Computed values

[r2SCAN+U] hübnerite (MnWO4): ρ_calc = 7.22 g/cm3, formation energy with respect to competing phases = -96 meV atom⁻¹ [experiment: density 7.1 g/cm³ (huebnerite)]
[DFT-r2SCAN] FeNi24Ga4Si3 in Pm-3m: ρ_calc = 8.79 g/cm3, formation energy with respect to competing phases = 13 meV atom⁻¹, cohesive energy per atom = 4.74 eV per atom, N(E_F) = 0.63 per eV per atom
[DFT-r2SCAN] Sr3Sc2Si3O12 in Ia-3d: ρ_calc = 4.23 g/cm3, formation energy with respect to competing phases = 4 meV atom⁻¹, cohesive energy per atom = 6.49 eV per atom
[r2SCAN+U] SrFeO4 in P21/c, No. 14: ρ_calc = 4.06 g/cm3, formation energy with respect to competing phases = 185 meV atom⁻¹
[DFT-r2SCAN] CoGeO4 in I41md, No. 109: ρ_calc = 6.05 g/cm3, cohesive energy per atom = 4.76 eV per atom, N(E_F) = 0.023 per eV per atom
[DFT-r2SCAN] TiNbInB3 in P-3m1, No. 164: ρ_calc = 6.75 g/cm3, formation energy with respect to competing phases = 69 meV atom⁻¹, cohesive energy per atom = 6.12 eV per atom, N(E_F) = 0.33 per eV per atom
[DFT-r2SCAN] NbIr5Sn2 in I4/mmm: ρ_calc = 14.58 g/cm3, formation energy with respect to competing phases = 267 meV atom⁻¹, cohesive energy per atom = 6.27 eV per atom, N(E_F) = 0.61 per eV per atom
[DFT-r2SCAN] Ba3SrSn2RuO10 in Cmmm, No. 65: ρ_calc = 6.77 g/cm3, formation energy with respect to competing phases = 31 meV atom⁻¹, cohesive energy per atom = 5.27 eV per atom, N(E_F) = 0.13 per eV per atom
[r2SCAN+rVV10] LiCuCdSiSe2S2 in C2: ρ_calc = 4.22 g/cm3, formation energy with respect to competing phases = 17 meV atom⁻¹, cohesive energy per atom = 3.72 eV per atom
[r2SCAN+rVV10] Zn2Sb6Te4Se5S2 in P-3m1, No. 164: ρ_calc = 5.79 g/cm3, formation energy with respect to competing phases = 53 meV atom⁻¹, cohesive energy per atom = 2.95 eV per atom
[r2SCAN+rVV10] CsRb(SH)(SeH) in Pm, No. 6: ρ_calc = 3.13 g/cm3, formation energy with respect to competing phases = 41 meV atom⁻¹, cohesive energy per atom = 2.88 eV per atom
[DFT-r2SCAN] ZrCoSn in P-62m, No. 189: ρ_calc = 8.44 g/cm3, formation energy with respect to competing phases = 20 meV atom⁻¹, cohesive energy per atom = 5.00 eV per atom, N(E_F) = 0.22 per eV per atom
[DFT-r2SCAN] Be2SiC2 in P-4m2, No. 115: ρ_calc = 2.87 g/cm3, formation energy with respect to competing phases = 241 meV atom⁻¹, cohesive energy per atom = 5.55 eV per atom
[DFT-r2SCAN] cubic Zr3N4: ρ_calc = 7.04 g/cm3, formation energy with respect to competing phases = 61 meV atom⁻¹, cohesive energy per atom = 6.92 eV per atom [experiment: density 7.15 g/cm³ (cubic (c-Zr3N4))]
[DFT-r2SCAN] PdCuSb2 in P-3m1: ρ_calc = 8.55 g/cm3, formation energy with respect to competing phases = 44 meV atom⁻¹, cohesive energy per atom = 3.47 eV per atom, N(E_F) = 0.40 per eV per atom
[DFT-r2SCAN] Zr3NiSi3 in C2/m, No. 12: ρ_calc = 6.00 g/cm3, formation energy with respect to competing phases = -4 meV atom⁻¹, cohesive energy per atom = 6.07 eV per atom, N(E_F) = 0.44 per eV per atom
[DFT-r2SCAN] Sr8O7(O2) in C2/c, No. 15: ρ_calc = 4.94 g/cm3, formation energy with respect to competing phases = 40 meV atom⁻¹, cohesive energy per atom = 5.13 eV per atom
[r2SCAN+rVV10] VSbS3 in R-3, No. 148: ρ_calc = 4.03 g/cm3, formation energy with respect to competing phases = 113 meV atom⁻¹, cohesive energy per atom = 4.08 eV per atom
[DFT-r2SCAN] Sc6CoTe2 in P-62m: ρ_calc = 4.96 g/cm3, formation energy with respect to competing phases = -8 meV atom⁻¹, cohesive energy per atom = 4.41 eV per atom, N(E_F) = 0.68 per eV per atom
[DFT-r2SCAN] Pt3Al in P4/mbm: ρ_calc = 17.25 g/cm3, formation energy with respect to competing phases = -37 meV atom⁻¹, cohesive energy per atom = 5.88 eV per atom, N(E_F) = 0.51 per eV per atom [experiment: Pt3Al (phase not stated): density 17.453 g/cm³ (X-ray)]
[DFT-r2SCAN] Cs5Ge3 in P1, No. 1: ρ_calc = 2.94 g/cm3, formation energy with respect to competing phases = 32 meV atom⁻¹, cohesive energy per atom = 2.09 eV per atom, N(E_F) = 0.16 per eV per atom
[DFT-r2SCAN] Na2HgSiO4 in Pc, No. 7: ρ_calc = 5.02 g/cm3, formation energy with respect to competing phases = 42 meV atom⁻¹, cohesive energy per atom = 4.31 eV per atom
[DFT-r2SCAN] Ta12Nb12In7C12 in R3m, No. 160: ρ_calc = 10.87 g/cm3, formation energy with respect to competing phases = 10 meV atom⁻¹, cohesive energy per atom = 7.08 eV per atom, N(E_F) = 0.35 per eV per atom
[r2SCAN+rVV10] Hf2PS2 in R-3m, No. 166: ρ_calc = 7.36 g/cm3, formation energy with respect to competing phases = 37 meV atom⁻¹, cohesive energy per atom = 6.24 eV per atom, N(E_F) = 0.27 per eV per atom
[r2SCAN+rVV10] Zn3WO6 in P-421m, No. 113: ρ_calc = 6.86 g/cm3, formation energy with respect to competing phases = 66 meV atom⁻¹, cohesive energy per atom = 4.96 eV per atom
[r2SCAN+U] V4O9 in C2/c, No. 15: ρ_calc = 2.91 g/cm3, formation energy with respect to competing phases = 5 meV atom⁻¹ [experiment: V4O9 (orthorhombic, Pnma): density 3.77 g/cm³ (X-ray density)]
[r2SCAN+rVV10] Cs2SrF4 in Pbam: ρ_calc = 4.39 g/cm3, formation energy with respect to competing phases = 45 meV atom⁻¹, cohesive energy per atom = 4.47 eV per atom
[r2SCAN+rVV10] YMoB4 in Pbam: ρ_calc = 5.99 g/cm3, formation energy with respect to competing phases = -42 meV atom⁻¹, cohesive energy per atom = 6.61 eV per atom
[r2SCAN+rVV10] Tl2Nb4O11 in C2/m, No. 12: ρ_calc = 6.05 g/cm3, cohesive energy per atom = 6.29 eV per atom
[r2SCAN+rVV10] Ti15S28 in R32: ρ_calc = 3.19 g/cm3, formation energy with respect to competing phases = 20 meV atom⁻¹, cohesive energy per atom = 5.25 eV per atom, N(E_F) = 0.45 per eV per atom
[DFT-r2SCAN] NbSi2 in Fddd, No. 70: ρ_calc = 5.66 g/cm3, formation energy with respect to competing phases = 16 meV atom⁻¹, cohesive energy per atom = 5.78 eV per atom, N(E_F) = 0.28 per eV per atom [experiment: NbSi2 (P6222): density 5.7 g/cm³ (X-ray)]
[r2SCAN+rVV10] Y2Se3 in Pnma, No. 62: ρ_calc = 5.65 g/cm3, formation energy with respect to competing phases = 6 meV atom⁻¹, cohesive energy per atom = 5.54 eV per atom [experiment: Y2Se3 (Fddd): density 5.13 g/cm³]